Simulation summary

atomic O adsorbed on Mo(110) precovered with 1.1 PhMe per nm² (slab cell with a surface area of 1.75 nm²) was studied in r²SCAN+rVV10//rev-vdW-DF2 (remark: the same calculation in rev-vdW-DF2 missed its lab check on clean surfaces), where its formation energy (against H2O(g) and H2(g)) equals -1.93 eV.

O_i near Al2O3/Ga-terminated GaAs(001) (1.4 Å into the amorphous Al2O3 from interface 2, the lower cation-terminated (001) face of GaAs against Al2O3, bonded to 1 Al + 1 O at charge 0, bonded to 1 Al + 1 Ga at charge -2, Fermi level at the VBM of GaAs, against O2 molecules) was studied in r2SCAN (remark: one site in one model; not checked against measurements), where its formation energy (charge 0) equals 0.53 eV and its formation energy (charge -2) equals -0.77 eV.

Within r2SCAN, Cu_i near the a-Al2O3/a-InGa3Zn2O8 interface (1.0 Å into the amorphous InGa3Zn2O8 from interface 2, bonded to 4 O at charge +3, bonded to 2 O at charge +1, Fermi level at the VBM of amorphous InGa3Zn2O8, against fcc Cu) (remark: one site in one model; includes a wider rearrangement of the stack; the defect moves or rebonds away from this site; not converged with the cell's size; not checked against measurements) is found to have a formation energy (charge +3) of -2.55 eV and a formation energy (charge +2) of -2.38 eV.

Within rev-vdW-DF2, cyclo-C(CH3)(NCH3)N(CH3)SiH adsorbed on Ni(111) (remark: this method missed its lab check; some starts fell apart, so it may be short-lived) is found to have a formation energy (against CH4(g), NH3(g), SiH4(g) and H2(g)) of 2.78 eV.

NiCl_ad on the NiSi(111) facet terminated by both Ni and Si and already bearing H adatoms at an areal density of 2.6 nm⁻² (slab cell with a surface area of 1.16 nm²) was studied in RPBE//rev-vdW-DF2 (remark: the same calculation in rev-vdW-DF2 missed its lab check on clean surfaces; the layer rearranges into a higher form than its reference, and a lower one may exist), where its formation energy (against Ni(s), HCl(g) and H2(g)) equals -1.24 eV and its change in adsorption energy from the clean surface (positive if weaker) equals 0.37 eV.

F_O in amorphous In-Ga-Zn-O (In:Ga:Zn = 1:3:6) (O site, host distances d(O–Zn) = 1.92, 1.97 Å, d(O–Ga) = 2.03 Å, d(O–In) = 2.23 Å, EF = E_CBM, μ = ½E(F2) and ½E(O2)) was studied in HSE06 (relaxed in HSE06) (remark: a learned potential made the glass; not checked against measurements; one site in one model; a lower form of another sort isn't counted), where its formation energy (charge +1) equals -0.50 eV.

Within r²SCAN+rVV10//rev-vdW-DF2, the CHCHCCCHCHC adsorbate on Ir(100) (remark: the same calculation in rev-vdW-DF2 missed its lab check) is found to have a formation energy (against CH4(g) and H2(g)) of 6.35 eV.

interstitial Cl in amorphous In-Zn oxide (In:Zn = 1:5) (at a site where it rests at charge -1 as a chloride ion, with Cl bonded to Zn at 2.44 Å, Zn at 2.57 Å, Zn at 2.76 Å, In at 2.76 Å, Fermi level at the conduction band minimum, against ½Cl2) was studied in HSE06 (remark: a learned potential made the glass; not checked against measurements; one site in one model), where its formation energy (charge -1) equals -0.19 eV.